DFT results

IrPt2Ag in R-3m | r²SCAN | total DOS at the Fermi energy calculated with SOC 0.82 per eV per atom
Y5RhAu2 in Pbam | r²SCAN | shortest Y–Rh distance 2.62 Å | shortest Y–Au distance 2.96 Å
Ag6Cl12Ir in R-3 | r2SCAN+rVV10 | total DOS at the Fermi energy calculated with SOC 0.50 per eV per atom
C15H7F3N2OS in P-1 | r2SCAN+rVV10 | 2p orbital population per N atom (occupied states) 3.5 | N 2p-band center vs. VBM (occupied states) -3.22 eV | 3p orbital population per S atom (occupied states) 4.0 | S 3p-band center vs. VBM (occupied states) -2.04 eV | 2p orbital population per F atom (occupied states) 5.2 | F 2p-band center vs. VBM (occupied states) -5.85 eV